Computed values

germanium (Ge) (space group Fd3̄m), ordered alloy formed by replacing 1 out of every 16 Ge atoms with Be, neutral Ge₁₅Be supercell, space group F4̄3m, (111)[112̄] shear, all other stress components relaxed
functional: GGA-PBEsol
true shear stress (at 21% shear strain): 4.55 GPa
true shear stress (at 24.5% shear strain): 4.78 GPa
true shear stress (at 28% shear strain): 4.77 GPa
true shear stress (at 31.5% shear strain): 4.76 GPa
true shear stress (at 33.4% shear strain): 4.79 GPa
true shear stress (at 35% shear strain): 4.79 GPa

carborundum (SiC) (space group P6₃mc), 6H phase, sheared along [21̄1̄0] on (0001), remaining stresses zero
functional: r²SCAN
true shear stress (at 21% shear strain): 30.0 GPa
true shear stress (at 24.5% shear strain): 32.6 GPa
true shear stress (at 28% shear strain): 34.5 GPa
true shear stress (at 31.5% shear strain): 35.0 GPa